Calculated properties

Formula & System & Method & Remark & Result \\
\hline
amorphous HfO2 with 6.7 OH per nm² & C atom (in C12H33HfN4; bonded to 3 H and N; one of 4 alike) of reacted Hf(NEtMe)4 (turned into C12H33HfN4 (with H from the slab, on O)), coverage 0.42 per nm² & r2SCAN on r2SCAN+rVV10 geometries & one small patch, and a learned potential made the glass; other products may be lower & Q$_{Bader}$ of C (ground state) 0.39 e; Bader charge on C in the core-hole state, including the charge of the hole -0.77 e; Bader electrons gained by the adsorbate upon core-hole creation (overestimates the charge transfer) 0.09; full span of initial-state C 1s XPS shifts within the set of like atoms (highest − lowest) 0.47 eV \\
dried amorphous SiO2, with strained, exposed Si and 1.4 free OH per nm² & C atom (bonded to 2 H, C and Si) of intact adsorbed (3-aminopropyl)triethoxysilane, coverage 0.69 per nm² & PBEsol ΔSCF on r2SCAN+rVV10 geometries & its lab check passed, but had no case like this; one small patch, and a learned potential made the glass; the surface is metastable, as it has a lower form & C 1s core-level binding energy (CLBE, from the surface's pre-adsorption vacuum level, aligned to one measured peak) 290.23 eV \\